First-principles data

According to GGA-PBEsol, tetragonal AlZn₂LiSe₄ (#121) has an elastic constant C13 of 43.39 GPa, an elastic constant C33 of 71.30 GPa, an elastic constant C44 of 31.82 GPa, a Poisson's ratio (Hill) of 0.308, an isotropic aggregate VP of 4.310 km s⁻¹ and a transverse wave speed cT in a polycrystalline solid of 2.268 km s⁻¹.

According to GGA-PBEsol, tetragonal PdMoZr₂ (#123) has an elastic constant C13 of 109.6 GPa, an elastic constant C33 of 234.0 GPa, an elastic constant C44 of 42.70 GPa, a Poisson's ratio (Hill) of 0.354, an isotropic aggregate VP of 5.049 km s⁻¹ and a transverse wave speed cT in a polycrystalline solid of 2.398 km s⁻¹.

According to GGA-PBEsol, Na3H2At (I4/mmm) has an elastic constant C13 of 6.76 GPa, an elastic constant C33 of 35.20 GPa and an elastic constant C44 of 8.19 GPa.

At the GGA-PBEsol level, tetragonal Fe₂TaZr (#123) shows an elastic constant C13 of 146.2 GPa, an elastic constant C33 of 297.7 GPa, an elastic constant C44 of 55.39 GPa, a maximum spin magnetic moment on a single atom of 0.730 Bohr magnetons, a Poisson's ratio (Hill) of 0.351 and an isotropic aggregate VP of 5.119 km s⁻¹.